First-principles data

SrCaYAgSe$_4$ [P2/m, monoclinic] / HSE06 / mean distance from Ca to its 6 nearest neighbours: 2.966 Å / mean distance from Sr to its 6 nearest neighbours: 3.081 Å
RbB$_2$NbO$_6$ [R$\bar{3}$, rhombohedral] / r²SCAN (remark: without LO-TO splitting) / top optical phonon: 1220 cm-1
Sr$_2$ScSbO$_6$ [I4/m, tetragonal], -0.8% biaxial strain in the (110) plane / GGA-PBEsol (remark: without LO-TO splitting) / top optical phonon: 782 cm-1
CoPdNi$_2$ [R3m, rhombohedral], +1.2% biaxial strain in the (0001) plane / HISS (remark: doubtful: the cell isn't fully relaxed) / calculated band gap: 0.00 eV
ZnAu [R$\bar{3}$m, rhombohedral], 2 + 2 superlattice / r²SCAN / resistivity from phonons at 300 K (in the basal plane): 8.553 μΩ cm / resistivity from phonons at 300 K (along c): 11.45 μΩ cm / electron-phonon coupling constant λ: 0.525 / electrons' mean free path at 300 K: 10.79 nm; vs lab value: ZnAu (Pm-3m): resistivity = 7.9 μΩ cm (298 K)
Sc$_3$Se$_2$S [Immm, orthorhombic], +1% uniaxial strain along [001] / GGA-PBEsol (remark: without LO-TO splitting) / top optical phonon: 372 cm-1
LaIn$_2$BiTe$_4$ [P2/m, monoclinic], +3.6% biaxial strain in the (001) plane / HSE06 / calculated band gap: 0.00 eV
CuPt$_4$ [Fmmm, orthorhombic] / mTASK / density of states within about 0.4 eV of the Fermi level: 1.183 states/eV per atom
MnCo2Al [Fm-3m], +1.6% biaxial strain in the (001) plane / MACE-MPA-0 (machine-learned potential) / lowest optical phonon at the zone centre (negative if imaginary): 211.9 cm⁻¹
W2Ta3 [C2/m], on the lattice of Nb2Ta3 / SevenNet-0 (machine-learned potential) (remark: without LO-TO splitting) / top optical phonon: 133 cm-1
CuAgZnSiSe$_4$ [I$\bar{4}$, tetragonal] / TASK / mean electron mass: 0.18 m_e
La$_3$AuS$_6$ [P$\bar{1}$, triclinic], -1.2% biaxial strain in the (001) plane / GGA-PBEsol / energy relative to the unstrained cell: 2.173 meV/atom / mean in-plane stress, positive in tension: -1.173 GPa
Mg$_6$AlGe [P4/mmm, tetragonal] / r²SCAN / density of states within about 0.2 eV of the Fermi level: 0.400 states/eV per atom
BaGd$_2$O$_3$ [C2/m, monoclinic] / HSE06 / density of states within about 0.4 eV of the Fermi level: 0.292 states/eV per atom / largest spin moment on one atom: 7.012 μB
ordered Ge$_{0.1}$Si$_{0.9}$ [Imm2, orthorhombic] / HSE06 / calculated smallest direct gap: 1.385 eV
CaMgH$_2$N$_2$ [Pnnm, orthorhombic] / AFQMC / cohesive energy: 3.662 eV/atom
Hf$_2$CN [Pmma, orthorhombic] / rMS-RPBEl (remark: doubtful: it includes the strain energy of another functional's geometry) / energy of formation: -1.21 eV/atom
magnesium peroxide (MgO$_2$) [Immm, orthorhombic] / GGA-PBEsol / volume: 9.5 Å³/atom
ZrTaRu$_2$ [Fm$\bar{3}$m, cubic] / TM / volume: 16.3 Å³/atom
gallium arsenate (GaAsO$_4$) [I$\bar{4}$, tetragonal] / PBEsol+U (remark: without LO-TO splitting) / top optical phonon: 817 cm-1
YCuOSe [P4/nmm] / MACE-MPA-0 (machine-learned potential) / lowest optical phonon at the zone centre (negative if imaginary): 33.16 cm⁻¹
Hg6S2Te3Se [P1] / GGA-PBEsol / volume: 30.2 Å³/atom
ordered Hf$_{0.25}$Zr$_{0.75}$S$_{0.25}$Se$_{1.75}$ [P3m1, trigonal] / rVV10 / bulk modulus: 36 GPa
Fe$_2$Pt$_3$Ni [C2/m, monoclinic] / r²SCAN / net moment: 1.47 μB/atom
ordered Ba$_{0.5}$Sr$_{0.5}$CuGa [P$\bar{3}$m1, trigonal] / GGA-PBEsol (remark: doubtful) / Drude plasma energy (along c): 3.494 eV
ordered Ga$_{0.5}$Al$_{1.5}$NSb [P3m1, trigonal] / GGA-PBEsol (remark: doubtful: it relaxed to a cell whose proportions differ from the given one's by over 8%) / lowest optical phonon at the zone centre (negative if imaginary): -39.99 cm⁻¹
ordered Ta$_{0.5}$Nb$_{1.5}$Rh$_2$In [Amm2, orthorhombic] / GGA-PBEsol / energy of formation: -0.37 eV/atom
BaMg$_3$C$_4$N$_8$ [R$\bar{3}$m, rhombohedral] / TM / volume: 12.8 Å³/atom
SrCu$_2$O$_3$ [Cmmm, orthorhombic] / GGA-PBEsol / volume: 13.0 Å³/atom
ZnAlAsS [R3m, rhombohedral], +3% biaxial strain in the (10-10) plane / PET-MAD-S 1.6 (machine-learned potential) / energy relative to the unstrained cell: 15.58 meV/atom / mean in-plane stress, positive in tension: 3.804 GPa
Mg2NiAg3 [R-3m] / revTPSS / calculated band gap: 0.00 eV
GaB$_2$N$_2$P [I$\bar{4}$m2, tetragonal] / r²SCAN (remark: without LO-TO splitting) / top optical phonon: 943 cm-1